## low-density a-InGaZnO₄ model with ρ = 5.53 g·cm⁻³, In atom (bonded to 5 O; 3.26 Å from the defect) at interstitial H (charge -1; as a hydroxyl; nearest metals Zn at 2.4 Å, Zn at 2.5 Å, Zn at 2.6 Å, In at 3.3 Å and Ga at 3.4 Å)
r²SCAN results
remark: not checked against measurements; a learned potential made the glass; it may ionize in a larger cell; metals trap two of the electrons, and in HSE06 such forms are almost never as stable as charge +1; includes a lasting rearrangement of the glass; without the cell's charged background, about 0.2 eV higher per unit of positive charge; with the core hole its sign may differ
ΔEB(In 1s, initial state) with respect to the pristine-film In average: -0.20 eV
initial-state indium 1s core-electron binding energy minus that of the same atom without the defect: -0.37 eV